Computed values

At the r²SCAN+rVV10 level, a free-standing Hf0.5Zr0.5O2 slab (parent phase: tetragonal P42/nmc, orientation: (101), cation layers: 3) (indexed with a = 3.6 Å, b = 3.6 Å, c = 5.2 Å, alternating Hf/Zr layers, no adsorbates) (remark: not checked against measurements; it may have no barrier to the lower form; only metastable) shows a surface stress component parallel to the 7.16 Å lattice vector (positive = tensile) of 5.82 N/m, a surface stress in the in-plane direction orthogonal to the 7.16 Å edge of the surface cell (positive values tensile) of 4.92 N/m and an absolute off-diagonal component of the surface stress tensor, with one axis along the 7.16 Å cell edge of 0.15 N/m.